DFT results

MnFe3Ni12 [P4/mmm], under uniaxial strain of -0.5% in the [110] direction; r2SCAN; net magnetization 1.3 μ_B/atom
Na2LuScTe4 [P2/m]; PET-OMat-S (machine-learned potential); volume 30 A^3/atom
W3MoCu2Al10 [P4/mmm], +1% biaxial strain in the (001) plane; PET-OMat-S (machine-learned potential); volume 15 A^3/atom
Pt3NiS8 [R-3m], biaxially strained by +2.4% in the (10-10) plane; rev-vdW-DF2; volume 20 A^3/atom